First-principles data

DFT-r2SCAN run on bixbyite Y₂O₃, neutral O vacancy (V_O), q=0 (remark: this method missed its lab check) finished: E_form vs. ½ O₂(g) = 7.02 eV
r2SCAN with HSE06 band edges run on monoclinic BaSiP₂O₈ [C2/m], Ba vacancy (V_Ba) finished: (2-/-) CTL above the VBM = 1.88 eV, (2-/-) CTL below the CBM = 5.52 eV